Formula; Symmetry; System; Theory; Substitution energy [eV]
Ba2Ag4Sn3Bi; P-4m2; In replacing Sn (4-fold site), 1 out of 12; PET-MAD-S 1.6 (machine-learned potential); -0.1
MgAu2Sn; P4/mmm; Li replacing Au, 1 out of 16; PBEsol; -0.3